DFT results

| Formula | Space group | Case | Functional | Remark | Result |
|---|---|---|---|---|---|
| gamma-CuTi-type AgTi | - | - | vdW-DF | doubtful | Fermi velocity averaged over the Fermi surface 3.599 10⁵ m/s |
| GaPt₂Mg | P4/mmm | - | LDA | doubtful | Fermi velocity averaged over the Fermi surface 10.35 10⁵ m/s |
| Y2RuZn | P4/mmm | - | HSE | doubtful | Fermi velocity averaged over the Fermi surface 5.316 10⁵ m/s |
| AgSnGe | F4̄3m | - | r²SCAN | doubtful | Fermi velocity averaged over the Fermi surface 9.560 10⁵ m/s |
| ZnIr₂Ge | P4/mmm | - | r²SCAN | doubtful | Fermi velocity averaged over the Fermi surface 3.474 10⁵ m/s |
| β-ZrSi | Cmcm | - | r²SCAN+SOC | doubtful | Fermi velocity averaged over the Fermi surface 4.951 10⁵ m/s |
| MoGeO₂ | C2/m | (010) in-plane biaxial strain of -1% | r²SCAN | - | Fermi velocity averaged over the Fermi surface 6.517 10⁵ m/s; mean biaxial stress (tension positive) -3.006 GPa |
| GaCoBa₂ | R3m | using the Ba₂PtGa cell parameters | TM | doubtful | Fermi velocity averaged over the Fermi surface 1.782 10⁵ m/s |
| Ti | P6/mmm | -2.4% uniaxial strain along [1-100] | vdW-DF-cx | - | Fermi velocity averaged over the Fermi surface 2.253 10⁵ m/s |
| Au3Ge | Pm-3m | - | GGA-PBEsol | doubtful | Fermi velocity averaged over the Fermi surface 9.260 10⁵ m/s |
| PdV | P4/nmm | - | MS-PBEl | doubtful | Fermi velocity averaged over the Fermi surface 2.613 10⁵ m/s |
| SnAuCu | I4mm | - | HSE | doubtful | Fermi velocity averaged over the Fermi surface 12.19 10⁵ m/s |
| ZrAuGe2 | P4/mmm | - | LDA | doubtful | Fermi velocity averaged over the Fermi surface 5.968 10⁵ m/s |
| ZnPdSr₂ | R3m | - | GGA-PBEsol | doubtful | Fermi velocity averaged over the Fermi surface 4.898 10⁵ m/s |
| indium monoarsenide | P4/nmm | - | MS-PBEl | - | Fermi velocity averaged over the Fermi surface 4.499 10⁵ m/s |
| AlIn₂Sc | P4/mmm | using the YIn₂Al cell parameters | HSE12s | doubtful | Fermi velocity averaged over the Fermi surface 4.786 10⁵ m/s |
| AlSbAs₂ | Cm | - | SG4 | doubtful | Fermi velocity averaged over the Fermi surface 10.36 10⁵ m/s |
| Pt₂NbMg | P4/mmm | - | HSE | doubtful | Fermi velocity averaged over the Fermi surface 8.141 10⁵ m/s |
| CaGe | Cmcm | - | OFR2 | doubtful | Fermi velocity averaged over the Fermi surface 3.847 10⁵ m/s |
| CGSe | P3m1 | using the CuInSe₂ cell parameters | optB88-vdW | doubtful | Fermi velocity averaged over the Fermi surface 2.468 10⁵ m/s |
| CuNiYLa | Amm2 | - | HSE | doubtful | Fermi velocity averaged over the Fermi surface 3.852 10⁵ m/s |
| CuNiRuNb | Pmmm | - | vdW-DF2 | - | Fermi velocity averaged over the Fermi surface 3.334 10⁵ m/s |
| diindium selenide | P3̄m1 | using the In₂Te cell parameters | GGA-PBEsol | doubtful | Fermi velocity averaged over the Fermi surface 6.739 10⁵ m/s |
| AuTiZr₂ | P4/mmm | using the Zr₂TiCu cell parameters | SOGGA | doubtful | Fermi velocity averaged over the Fermi surface 2.747 10⁵ m/s |
| AlLaSi | P6̄m2 | - | AM05+SOC | doubtful | Fermi velocity averaged over the Fermi surface 3.574 10⁵ m/s |
| InZn2Sn | Fm-3m | - | HSE | doubtful | Fermi velocity averaged over the Fermi surface 9.197 10⁵ m/s |
| L12 Cu₃Ag | Pm3̄m | using the PdCu₃ cell parameters | HSE | doubtful | Fermi velocity averaged over the Fermi surface 10.64 10⁵ m/s |
| beta″-Al₃Mg | - | using the MgGa₃ cell parameters | HSE | doubtful | Fermi velocity averaged over the Fermi surface 14.66 10⁵ m/s |
| PbSnIn₂ | I4̄m2 | +2% strain applied along the [010] axis | GGA-PBEsol | doubtful | Fermi velocity averaged over the Fermi surface 9.796 10⁵ m/s |
| PdNiAuIn | Pmmm | -3% biaxial strain in the (001) plane, other dimensions held | HSE | doubtful | Fermi velocity averaged over the Fermi surface 7.205 10⁵ m/s |
| RhSrP | P6̄m2 | - | LAK | doubtful | Fermi velocity averaged over the Fermi surface 3.518 10⁵ m/s |
| platinum monogermanide | P4/nmm | - | BLYP | doubtful | Fermi velocity averaged over the Fermi surface 6.412 10⁵ m/s |